DFT-HSE06 run on N on O's site in amorphous InGaZnO4, at an O site originally bonded to Ga at 1.88 Å, Zn at 2.06 Å, Ga at 2.15 Å, In at 2.18 Å (remark: a learned potential made the glass; not checked against measurements, and a related check on crystals missed; a single hole may be bound too weakly; one site in one model; may include the glass's own relaxation) finished: E_c − ε(0/−1) = 1.00 eV, acceptor ionization energy (0/−1) = 1.35 eV